Formula  Space group  System  Functional  Remark  Result
Y₂Hf₂RuIr₃  I4mm  -  HSEsol  -  electronic DOS in a window of about ±0.4 eV centered on the Fermi energy 0.299 states/eV per atom; formation energy referenced to the P4/mmm phases of YHfIr₂ and YHfRu₂ -20.66 meV per atom
Fe₂Co  C2/m  -  HSE12s  -  electronic DOS in a window of about ±0.4 eV centered on the Fermi energy 0.279 states/eV per atom; spin polarization near the Fermi level -19.26 %; largest local spin magnetic moment μ_spin 3.445 μ_B
Ni₆Ga₄MgAl  I4/mmm  -  r2SCAN meta-GGA  -  electronic DOS in a window of about ±0.4 eV centered on the Fermi energy 0.501 states/eV per atom
CoNiGa2  P4/mmm  -  DFT (PBEsol)  -  electronic DOS in a window of about ±0.4 eV centered on the Fermi energy 0.577 states/eV per atom; spin polarization near the Fermi level -4.94 %; largest local spin magnetic moment μ_spin 0.517 μ_B
HfTiTa₂Ge₂  P4mm  -  HSE06 hybrid DFT  -  electronic DOS in a window of about ±0.4 eV centered on the Fermi energy 0.359 states/eV per atom; maximum phonon frequency at Γ (simulation cell) 264.2 cm-1
Hf₂TiN₂  C2/m  -  r2SCAN+D3(BJ)-ATM  -  electronic DOS in a window of about ±0.4 eV centered on the Fermi energy 0.452 states/eV per atom
ZrPt₂Ni  P4/mmm  -  WC  -  electronic DOS in a window of about ±0.4 eV centered on the Fermi energy 0.399 states/eV per atom
Mg₃CdIn₂Bi₂  Fmmm  -  r2SCAN meta-GGA  -  electronic DOS in a window of about ±0.4 eV centered on the Fermi energy 0.349 states/eV per atom; maximum phonon frequency at Γ (simulation cell) 189.0 cm-1; formation energy referenced to the P4/mmm phases of Mg₂InBi and Cd₂InBi -4.169 meV per atom
Zr₃Sc₃Ru₂Au₄  I4/mmm  -  AM05  -  electronic DOS in a window of about ±0.4 eV centered on the Fermi energy 0.793 states/eV per atom
TiTeSe  Cm  -  DFT-LDA  -  electronic DOS in a window of about ±0.4 eV centered on the Fermi energy 0.480 states/eV per atom; maximum phonon frequency at Γ (simulation cell) 297.1 cm-1
In5AlN3P3  P3m1  -  DFT (PBEsol)  -  electronic DOS in a window of about ±0.4 eV centered on the Fermi energy 0.068 states/eV per atom; Hill-averaged shear modulus GH 37.75 GPa; Young's modulus (Voigt–Reuss–Hill average) 99.62 GPa; C11 143.2 GPa; C12 63.36 GPa; C13 59.29 GPa
Ca₃Sr₃As₄P₂  P6̄2m  -  DFT-LDA  doubtful  electronic DOS in a window of about ±0.4 eV centered on the Fermi energy 0.105 states/eV per atom
Sc₅Nb₂O₁₂  C2/m  -1% biaxial strain in the (100) plane  HSE06 hybrid DFT  -  electronic DOS in a window of about ±0.4 eV centered on the Fermi energy 0.046 states/eV per atom; elastic strain energy 1.956 meV per atom; average in-plane stress (σxx + σyy)/2 (tensile > 0) -2.816 GPa
C16 Zr₂Ni  I4/mcm  -  LAK  -  electronic DOS in a window of about ±0.4 eV centered on the Fermi energy 1.023 states/eV per atom
Zr4GeSi  I422  -  rev-vdW-DF2  -  electronic DOS in a window of about ±0.4 eV centered on the Fermi energy 0.591 states/eV per atom
FeIr3  P4/mmm  +2.25% biaxial strain in the (001) plane  DFT-LDA  -  electronic DOS in a window of about ±0.4 eV centered on the Fermi energy 1.170 states/eV per atom; largest local spin magnetic moment μ_spin 1.998 μ_B